As measured, unstrained NbN (WC type, P-6m2) has a = 2.95, c = 2.772 Å (N-deficient, NbN0.80-NbN0.90). As measured, unstrained NbN (phase not stated) has a density of 8.41 g/cm³ (X-ray). At the DFT-PBE level, WC-type niobium(III) nitride [No. 187] ((10$\bar{1}$0) plane strained biaxially by -1.2%) shows a lattice constant c of 2.846 Å, a density of 8.262 g/cm³, a mean distance to the nearest neighbour of 2.216 Å, a shortest distance from Nb to its first shell of neighbours of 2.216 Å, a longest distance from Nb to its first shell of neighbours of 2.229 Å and a strain normal to the (10-10) plane of 0.720 %.